Simulation summary

Compound & Symmetry & Case & Method & Computed Eg [eV] \\
\hline
SrZrPt2 & P4/mmm & - & HSE06 & 0.0 \\
MgPt5Al2 & I4/mmm & (100) surface, 10.0 Å film & HSE12 & 0.0 \\
(010) monoclinic AgBi₂Se₃Cl surface & P2₁/m, monoclinic & t_film = 6.1 Å & PBEsol & 1.3 \\
(101) tetragonal MgTi surface & P4/nmm, tetragonal & t_film = 16.4 Å & HSE06 & 0.0 \\
(112̄0) hexagonal La₂RhAs₂ surface & P6₃/mmc, hexagonal & t_film = 4.2 Å & HSE06 & 0.0 \\
GdPtSi & - & (110) slab, thickness ≈ 7 Å & HSE06 & 0.0 \\
(112̄0) rhombohedral Cd₂In₂O₅ surface & R3m, rhombohedral & t_film = 3.5 Å & vdW-DF2 & 0.8 \\
(110) cubic VWMoRu surface & F4̄3m, cubic & t_film = 6.5 Å & MS1 & 0.0 \\
Zr₂O & - & (010) slab, thickness ≈ 8 Å & HISS & 0.0 \\
(112̄0) trigonal TiWN₂ surface & P3m1, trigonal & t_film = 7.6 Å & HSE06 & 0.0 \\
RbYTlInI6 & R3 & - & HSE06 & 3.5 \\
Sc₃BC₃ & - & (110) slab, roughly 12 angstroms thick, using the ordered phase's crystallographic axes, outermost scandium atoms replaced by magnesium & HSE06 & 0.0 \\